{"compound": "Y2MgP2Br2", "space_group": "R3m", "method": "TPSS", "hole effective mass (harmonic mean over directions) [m_0]": 1.702}
{"compound": "Ge1 N4 Si2", "space_group": "P21/m", "system": "biaxially strained by +3% in the (001) plane", "method": "GLLB-SC", "hole effective mass (harmonic mean over directions) [m_0]": 1.211}
{"compound": "Hf1 S1 Se1", "space_group": "P3m1", "method": "r2SCAN", "hole effective mass (harmonic mean over directions) [m_0]": 0.322}
{"compound": "BaPbHf2O6", "space_group": "Amm2", "method": "PBE", "hole effective mass (harmonic mean over directions) [m_0]": 1.614}
{"compound": "Ge1 Si2", "space_group": "Imma", "system": "at p = 3 GPa", "method": "PBEsol", "hole effective mass (harmonic mean over directions) [m_0]": 0.188}
{"compound": "Al5 As6 Ga1", "space_group": "Pmm2", "system": "+3% biaxial strain parallel to (001), zero out-of-plane strain", "method": "PBE", "hole effective mass (harmonic mean over directions) [m_0]": 0.156, "E_strain [meV atom⁻¹]": 18.53, "half-trace of the in-plane stress tensor (compression negative) [GPa]": 3.974}
{"compound": "Se4 Tl3 V1", "space_group": "I-43m", "method": "PBE", "hole effective mass (harmonic mean over directions) [m_0]": 1.076}
{"compound": "Mg1 Pb1 S1 Se1", "space_group": "R3m", "method": "PBEsol", "hole effective mass (harmonic mean over directions) [m_0]": 0.608}